DFT results

compound  symmetry  case  functional  remark  result
4H-SiC  -  substitutional vanadium impurity at the Si site, 4H polytype, charge -1, spin 1, on the quasi-cubic site of Si, about C3v symmetry, nucleus: Si with 4 C at 1.88 to 1.90 Å, 4.39 Å from the atom with the most spin, mean of 3 alike  hybrid DFT (HSE06)  -  N↑ − N↓ in the atom's Voronoi cell 0.000 electrons
diamond (C)  -  Si–B defect pair (Si(C)–B(C)), charge 0, spin 1/2, about C3v symmetry, nucleus: C with 4 C at 1.53 to 1.55 Å, 4.2 Å from the atom with the most spin, mean of 3 alike  r2SCAN on HSE06 geometries  -  N↑ − N↓ in the atom's Voronoi cell 0.015 electrons
diamond cubic Si  Fd-3m  Au on Si's site next to interstitial Fe, charge 0, spin 3/2, about Cs symmetry, nucleus: Si with 4 Si at 2.34 to 2.41 Å and 1 Fe at 2.40 Å, 2.4 Å from the atom with the most spin, mean of 2 alike  hybrid DFT (HSE06)  -  N↑ − N↓ in the atom's Voronoi cell 0.039 electrons; PAW-sphere s spin population of the atom -0.001 electrons; atomic p spin population ρ_p (PAW sphere) 0.013 electrons; N_d↑ − N_d↓ in the atom's PAW sphere 0.002 electrons
low quartz (SiO2)  -  Ga–Al defect pair (Ga(Si)–Al(Si)), charge -1, spin 1/2, about C1 symmetry, nucleus: Si with 4 O at 1.58 to 1.62 Å, 3.4 Å from the atom with the most spin  hybrid DFT (HSE06)  -  N↑ − N↓ in the atom's Voronoi cell 0.000 electrons
zinc-blende GaP  -  vacancy–Zn defect pair (Va(P)–Zn(Ga)), charge +1, spin 1/2, about C3v symmetry, nucleus: P with 4 Ga at 2.36 Å, 5.8 Å from the atom with the most spin, mean of 3 alike  hybrid DFT (HSE06)  this charge is never the stable one  N↑ − N↓ in the atom's Voronoi cell 0.008 electrons; PAW-sphere s spin population of the atom 0.001 electrons; atomic p spin population ρ_p (PAW sphere) 0.004 electrons
HfZrO4  Pc  F–C defect pair (F(O)–C(O)), polar orthorhombic phase, Hf and Zr in alternate (001) planes, charge -2, spin 1/2, on the O site with 1 Hf and 2 Zr at a mean 2.11 Å and the O site with 2 Hf and 2 Zr at a mean 2.19 Å, about C1 symmetry, nucleus: F with 2 Zr at 2.14 to 2.37 Å and 1 Hf at 2.27 Å, part of the defect, 2.14 Å from the atom with the most spin  r2SCAN on HSE06 geometries  -  N↑ − N↓ in the atom's Voronoi cell 0.016 electrons
monoclinic ZrO2  P21/c  vacancy–Nb defect pair (Va(O)–Nb(Zr)), charge 0, spin 1/2, on the O site with 4 Zr at a mean 2.21 Å, about C1 symmetry, nucleus: Zr with 7 O at 2.05 to 2.27 Å, 3.57 Å from the atom with the most spin  r2SCAN on HSE06 geometries  -  N↑ − N↓ in the atom's Voronoi cell 0.004 electrons
hexagonal La2O3  P-3m1  N on O's site next to N on O's site, charge +3, spin 1/2, on the O site with 4 La at a mean 2.39 Å and the O site with 4 La at a mean 2.39 Å, about Ci symmetry, nucleus: La with 6 O at 2.35 to 3.04 Å and 2 N at 2.58 to 2.61 Å, 2.58 Å from the atom with the most spin, mean of 2 alike  r2SCAN on HSE06 geometries  -  N↑ − N↓ in the atom's Voronoi cell 0.041 electrons
HfO2  Pca21  F on O's site next to Y on Hf's site, charge +1, spin 1/2, on the O site with 3 Hf at a mean 2.10 Å, about C1 symmetry, nucleus: Hf with 7 O at 2.04 to 2.22 Å, 2.17 Å from the atom with the most spin  PBEsol on HSE06 geometries  the electron may be partly the host's own  N↑ − N↓ in the atom's Voronoi cell -0.011 electrons
tetragonal rutile SnO2  -  substitutional vanadium impurity at the Sn site, charge 0, spin 1/2, about D2h symmetry, nucleus: V with 6 O at 1.95 to 1.97 Å, part of the defect and with the most spin  r2SCAN on HSE06 geometries  -  N↑ − N↓ in the atom's Voronoi cell 1.006 electrons
zircon-type HfSiO4  -  F–F defect pair (F(O)–F(O)), charge +1, spin 1/2, about C2 symmetry, nucleus: F with 1 Si at 1.79 Å and 2 Hf at 2.22 to 2.35 Å, part of the defect, 1.79 Å from the atom with the most spin, mean of 2 alike  r2SCAN on HSE06 geometries  this charge is never the stable one  N↑ − N↓ in the atom's Voronoi cell 0.109 electrons
sinoite (Si2N2O)  -  substitutional Ni impurity at the Si site, charge +1, spin 5/2, about C1 symmetry, nucleus: Ni with 1 O at 1.75 Å and 3 N at 1.85 to 1.89 Å, part of the defect and with the most spin  r2SCAN on HSE06 geometries  -  N↑ − N↓ in the atom's Voronoi cell 1.947 electrons